Simulation summary

| crystal | space group | system | functional | theoretical band gap [eV] |
|---|---|---|---|---|
| Cr2SbTe | P-6m2 | - | HSEsol | 0.00 |
| InAlSb2(11-20) surface | P3m1 | d_slab = 6.7 Å | HSE06@PBE | 1.08 |
| ZrW3O8 | P1 | - | DFT-PBEsol | 0.00 |
| Sc3Ga2N5 | C2/m | - | DFT-HSE06 | 2.27 |